Simulation summary

Calculations on Zr6GeTa2O18 (C2/c, #15) with r2SCAN yield a theoretical density of 6.46 g/cm^3 and an E_hull (compound itself excluded from the hull) of 31 meV atom⁻¹.
Calculations on the cesium copper germanide CsCu6Ge2 (P4/mmm, #123) with r2SCAN yield a theoretical density of 6.45 g/cm^3, an E_hull (compound itself excluded from the hull) of 122 meV atom⁻¹, a cohesion energy of 3.49 eV/atom and a N(EF) of 0.35 per eV per atom.
With r²SCAN+rVV10, we obtain for Mg14Sb9 (R-3m) a theoretical density of 3.34 g/cm^3, an E_hull (compound itself excluded from the hull) of 169 meV atom⁻¹ and a cohesion energy of 2.51 eV/atom.
With r²SCAN+rVV10, we obtain for the Mo-Ga compound MoGa2 (Cmcm, #63) a theoretical density of 8.72 g/cm^3, an E_hull (compound itself excluded from the hull) of -29 meV atom⁻¹, a cohesion energy of 4.22 eV/atom and a N(EF) of 0.28 per eV per atom.
Calculations on Sr23SiO24 (Amm2) with r2SCAN yield a theoretical density of 4.88 g/cm^3, an E_hull (compound itself excluded from the hull) of 76 meV atom⁻¹ and a cohesion energy of 5.27 eV/atom.
With r2SCAN, we obtain for the cesium titanium nitride CsTi15N18 (P-31m, #162) a theoretical density of 4.52 g/cm^3, an E_hull (compound itself excluded from the hull) of 43 meV atom⁻¹, a cohesion energy of 6.34 eV/atom and a N(EF) of 0.30 per eV per atom.
With r²SCAN+rVV10, we obtain for the aluminum iridium chloride AlIrCl6 (C2/c, #15) a theoretical density of 3.42 g/cm^3, an E_hull (compound itself excluded from the hull) of 63 meV atom⁻¹ and a cohesion energy of 3.64 eV/atom.
Calculations on ordered Hf14.5Ti0.5O16N9 (Cm, #8) with r2SCAN yield a theoretical density of 8.97 g/cm^3, an E_hull (compound itself excluded from the hull) of 34 meV atom⁻¹ and a cohesion energy of 7.60 eV/atom.
With r²SCAN+rVV10, we obtain for the neodymium cobalt nickel silicide Nd2CoNiSi2 (P-4m2, #115) a theoretical density of 6.77 g/cm^3, an E_hull (compound itself excluded from the hull) of -9 meV atom⁻¹ and a N(EF) of 0.34 per eV per atom.
Calculations on Na3VO4 (trisodium vanadate) (Pmn2_1, #31) with r2SCAN yield a theoretical density of 2.61 g/cm^3, an E_hull (compound itself excluded from the hull) of -82 meV atom⁻¹ and a cohesion energy of 4.75 eV/atom. Experiment gives Na3VO4 (cubic) a density of 2.722 g/cm³.
With BEEF-vdW, we obtain for the Ba-Mg-In compound Ba6Mg19In4 (F-43m, #216) a theoretical density of 3.32 g/cm^3 and a N(EF) of 0.46 per eV per atom.
Calculations on Gd7HfV7SiO32 (Cm) with HSE06 yield a theoretical density of 5.65 g/cm^3 and an E_hull (compound itself excluded from the hull) of 27 meV atom⁻¹.
With r2SCAN, we obtain for LaNiNH2 (P4/mmm, #123) a theoretical density of 6.79 g/cm^3, an E_hull (compound itself excluded from the hull) of 37 meV atom⁻¹, a cohesion energy of 4.30 eV/atom and a N(EF) of 0.10 per eV per atom.
With r2SCAN, we obtain for Ba4MgHf3O11 (Pmmm) a theoretical density of 7.46 g/cm^3, an E_hull (compound itself excluded from the hull) of 81 meV atom⁻¹ and a cohesion energy of 6.59 eV/atom.
With PBEsol, we obtain for MoC (molybdenum monocarbide) (Immm, #71) a theoretical density of 8.75 g/cm^3, an E_hull (compound itself excluded from the hull) of 132 meV atom⁻¹ and a N(EF) of 0.33 per eV per atom. Experimentally, MoC (hexagonal) has a density of 8.78 g/cm³.
Calculations on NaBNH5 (sodium amidoborane) (Pbca, #61) with r²SCAN+rVV10 yield a theoretical density of 1.24 g/cm^3, an E_hull (compound itself excluded from the hull) of 36 meV atom⁻¹ and a cohesion energy of 3.41 eV/atom.
Calculations on the Ni-Pt-Cu compound Ni3Pt8Cu (P-3m1, #164) with r2SCAN yield a theoretical density of 17.61 g/cm^3, an E_hull (compound itself excluded from the hull) of 9 meV atom⁻¹, a cohesion energy of 5.41 eV/atom and a N(EF) of 0.48 per eV per atom.
Calculations on the calcium lead sulfide Ca3PbS4 (I-43m, #217) with r2SCAN yield a theoretical density of 3.93 g/cm^3, an E_hull (compound itself excluded from the hull) of 16 meV atom⁻¹ and a cohesion energy of 4.60 eV/atom.
Calculations on Ba2La2GeS3 (Pmma, #51) with PBEsol yield a theoretical density of 5.13 g/cm^3, an E_hull (compound itself excluded from the hull) of 69 meV atom⁻¹ and a N(EF) of 0.19 per eV per atom.
With r2SCAN, we obtain for the Ba-Ir-Al compound Ba2Ir2Al (C2/c, #15) a theoretical density of 9.09 g/cm^3, an E_hull (compound itself excluded from the hull) of 152 meV atom⁻¹, a cohesion energy of 4.80 eV/atom and a N(EF) of 0.42 per eV per atom.
Calculations on BaMgSbF (P4/nmm, #129) with r²SCAN+rVV10 yield a theoretical density of 4.90 g/cm^3, an E_hull (compound itself excluded from the hull) of -34 meV atom⁻¹ and a cohesion energy of 4.15 eV/atom.
Calculations on triclinic rubidium niobate with r2SCAN yield a theoretical density of 4.45 g/cm^3 and a cohesion energy of 5.85 eV/atom.
With r²SCAN+rVV10, we obtain for Ba6P2S3 (P-3m1, #164) a theoretical density of 4.31 g/cm^3, an E_hull (compound itself excluded from the hull) of 84 meV atom⁻¹ and a cohesion energy of 4.54 eV/atom.
Calculations on Bi3PtGe2O11 (Pc) with r2SCAN yield a theoretical density of 9.55 g/cm^3, an E_hull (compound itself excluded from the hull) of 25 meV atom⁻¹, a cohesion energy of 4.36 eV/atom and a N(EF) of 0.23 per eV per atom.
Calculations on the Pr-Pd-Tl compound PrPdTl (P-62m, #189) with r2SCAN yield a theoretical density of 10.43 g/cm^3, an E_hull (compound itself excluded from the hull) of -39 meV atom⁻¹ and a N(EF) of 0.74 per eV per atom.
Calculations on the calcium tantalum carbide Ca2Ta4C5 (P-3m1, #164) with r2SCAN yield a theoretical density of 9.53 g/cm^3, an E_hull (compound itself excluded from the hull) of 81 meV atom⁻¹, a cohesion energy of 7.18 eV/atom and a N(EF) of 0.41 per eV per atom.
Calculations on VP2 (I4/mcm) with r2SCAN yield a theoretical density of 4.51 g/cm^3, an E_hull (compound itself excluded from the hull) of 134 meV atom⁻¹, a cohesion energy of 4.34 eV/atom and a N(EF) of 0.17 per eV per atom. As measured, VP2 (C2/m) has a density of 4.557 g/cm³ (X-ray).
Calculations on the zinc molybdenum fluoride ZnMo2F12 (R-3, #148) with r²SCAN+U+rVV10 yield a theoretical density of 4.17 g/cm^3 and an E_hull (compound itself excluded from the hull) of 16 meV atom⁻¹.
With r²SCAN+rVV10, we obtain for the cadmium zinc chloride Cd2Zn5Cl12 (P1, #1) a theoretical density of 3.47 g/cm^3, an E_hull (compound itself excluded from the hull) of 34 meV atom⁻¹ and a cohesion energy of 2.73 eV/atom.
Calculations on the thorium nitride Th2N (P-3m1, #164) with r2SCAN yield a theoretical density of 11.78 g/cm^3, an E_hull (compound itself excluded from the hull) of 38 meV atom⁻¹, a cohesion energy of 6.67 eV/atom and a N(EF) of 0.73 per eV per atom.
With r²SCAN+rVV10, we obtain for In2SiO5 (Pnnm, #58) a theoretical density of 4.95 g/cm^3, an E_hull (compound itself excluded from the hull) of 88 meV atom⁻¹ and a cohesion energy of 5.31 eV/atom.
With r2SCAN, we obtain for CaAl2C2 (P-3m1) a theoretical density of 3.02 g/cm^3, an E_hull (compound itself excluded from the hull) of -87 meV atom⁻¹ and a cohesion energy of 5.25 eV/atom.